First-principles data

Within HISS, NbC [F-43m] is found to have an average DOS within approximately ±0.2 eV of the Fermi level of 0.293 states/eV per atom, a Fermi velocity averaged over the Fermi surface of 8.142 10⁵ m/s, a G_H of 89.62 GPa, a Young's modulus (Voigt–Reuss–Hill average) of 238.6 GPa, a relative energy (rocksalt phase = 0) of 615.3 meV per atom and a ν_VRH of 0.331. Experiment gives NbC (Fm-3m) a shear modulus of 167 GPa (average shear modulus), a Young's modulus of 580 GPa and a Poisson's ratio of 0.229.
Al₃B₄N₆As [R3m, rhombohedral] (+0.8% (0001) biaxial strain) was studied in MS-PBEl, where its cell volume per atom equals 9.2 Å³ per atom.